- C₈Si₅Ti₃ [No. 156]: PET-MAD-S 1.6 (machine-learned potential) VRH shear modulus G 107.7 GPa, isotropic Young's modulus in the Voigt–Reuss–Hill (VRH) scheme 270.8 GPa, second-order elastic constant C11 367.0 GPa, second-order elastic constant C12 90.77 GPa, second-order elastic constant C13 95.77 GPa, second-order elastic constant C33 373.3 GPa
- AgCaLaSeTe₂ [No. 63]: PET-OMat-S (machine-learned potential) VRH shear modulus G 17.13 GPa, isotropic Young's modulus in the Voigt–Reuss–Hill (VRH) scheme 45.13 GPa, Poisson's ratio from the Hill-averaged bulk and shear moduli 0.317, polycrystalline longitudinal sound velocity 3.323 km/s, shear sound speed (polycrystalline) 1.720 km/s, Debye temperature Θ_D from the average sound velocity 185.1 K